{"formula": "α-Bi₂Se₃", "case": "atomically thin sheet, 1 layer", "xc": "DFT-LDA", "EA [eV]": 5.37}
{"formula": "MgPbSeTe (11-20) surface", "sg": "No. 160", "case": "8.5 Å film", "xc": "DFT (PBE)", "EA [eV]": 3.48}
{"formula": "ordered Al₀.₅Ga₀.₅N (100) surface", "sg": "No. 115", "case": "11.0 Å film", "xc": "PBE+D3(BJ)", "EA [eV]": 3.55}
{"formula": "2H-WTe₂", "case": "atomically thin sheet, 1 layer", "xc": "DFT-LDA", "EA [eV]": 3.73}
{"formula": "GeSiCSn (11-20) surface", "sg": "No. 160", "case": "7.5 Å film", "xc": "DFT (PBEsol)", "EA [eV]": 4.42}
{"formula": "Ga₂O₃", "case": "(0001)-oriented slab, about 9 Å thick", "xc": "DFT (PBE)", "EA [eV]": 4.17}
{"formula": "MgV₂O₆ (110) surface", "sg": "No. 12", "case": "9.6 Å film", "xc": "DFT-LDA", "EA [eV]": 5.15}
{"formula": "Ga₃AsN₂ (110) surface", "sg": "No. 36", "case": "10.3 Å film", "xc": "DFT (PBEsol)", "EA [eV]": 4.25}
{"formula": "BaAl2Si2", "sg": "Pnma", "case": "(010) surface, 8.5 Å film", "xc": "revPBE", "EA [eV]": 2.79}
{"formula": "ordered InTe₀.₅Se₀.₅", "sg": "No. 160", "case": "atomically thin sheet, 3 layers", "xc": "HSE06@PBE", "remark": "doubtful", "EA [eV]": 4.09}
{"formula": "3R-WS2", "sg": "R3m", "case": "sheet, 2 layers", "xc": "PBE+D3(BJ)", "remark": "doubtful", "EA [eV]": 3.91}
{"formula": "scheelite-type HfSiO₄ (001) surface", "case": "10.5 Å film", "xc": "DFT (PBEsol)", "EA [eV]": 2.87}
{"formula": "HfO₂ (100) surface", "sg": "No. 137", "case": "3.6 Å film", "xc": "DFT (PBE)", "EA [eV]": 2.29, "experiment": "HfO2 (phase not stated): electron affinity 2.5 eV"}
{"formula": "cubic BAs", "sg": "F-43m", "case": "(110) surface, 16.9 Å film", "xc": "PBE0@PBE", "EA [eV]": 4.08}
{"formula": "GeSiN₂O (010) surface", "sg": "No. 9", "case": "11.4 Å film", "xc": "DFT (PBEsol)", "EA [eV]": 4.32}
{"formula": "ordered InSe₀.₅S₀.₅", "sg": "No. 160", "case": "atomically thin sheet, 4 layers", "xc": "PBE+rVV10L", "remark": "doubtful", "EA [eV]": 4.59}
{"formula": "Sc2S2Se", "sg": "I-4m2", "case": "(100) surface, 7.5 Å film", "xc": "DFT-LDA", "EA [eV]": 5.43}
{"formula": "Ga₃PAs₂ (10-10) surface", "sg": "No. 186", "case": "10.2 Å film", "xc": "DFT (PBEsol)", "EA [eV]": 3.99}
{"formula": "In2GaAs3", "sg": "I-4m2", "case": "(100) surface, 4.2 Å film", "xc": "DFT (PBEsol)", "EA [eV]": 3.94}
{"formula": "InAl₂Sb₃ (100) surface", "sg": "No. 119", "case": "4.4 Å film", "xc": "hybrid DFT (HSE06)", "EA [eV]": 3.51}
{"formula": "BaAgAs (11-20) surface", "sg": "No. 194", "case": "6.8 Å film", "xc": "HSE06+D3(BJ)", "EA [eV]": 3.40}
{"formula": "ordered Ga₀.₆In₀.₄Sb (11-20) surface", "sg": "No. 160", "case": "4.4 Å film", "xc": "DFT (PBEsol)", "EA [eV]": 3.85}
{"formula": "ordered In₀.₈Al₀.₂P₀.₆As₀.₄ (11-20) surface", "sg": "No. 160", "case": "8.3 Å film", "xc": "DFT (PBE)", "EA [eV]": 3.90}
{"formula": "As2Se3", "case": "sheet", "xc": "DFT (PBEsol)", "EA [eV]": 4.42}
{"formula": "PbSn₃O₄", "case": "Cu_Pb in a sheet, 1 in 4", "xc": "revPBE+D3", "remark": "doubtful", "EA [eV]": 3.43}
{"formula": "Sb₂Se₃", "sg": "No. 62", "case": "atomically thin sheet, 1 layer", "xc": "PBE0@PBE", "EA [eV]": 3.84, "experiment": "Sb2Se3 (Pnma): electron affinity 4.15 eV"}
{"formula": "SrCl₂", "case": "(010)-oriented slab, about 13 Å thick, with I for the outermost Cl", "xc": "DFT (PBE)", "EA [eV]": 3.00}
{"formula": "CaF₂ (111) surface", "sg": "No. 225", "case": "9.2 Å film", "xc": "HSE06@PBE", "EA [eV]": 0.99}
{"formula": "Ga2AlB2P5", "sg": "R3m", "case": "(11-20) surface, 3.6 Å film", "xc": "DFT (PBE)", "EA [eV]": 4.07}
{"formula": "K₂TiF₆ (10-10) surface", "sg": "No. 164", "case": "19.8 Å film", "xc": "DFT (PBE)", "EA [eV]": 2.41}
{"formula": "WMoS2O2", "case": "sheet", "xc": "revPBE", "EA [eV]": 4.26}
{"formula": "Ti₂CO₂ (100) surface", "sg": "No. 119", "case": "9.8 Å film", "xc": "DFT (PBE)", "EA [eV]": 4.14}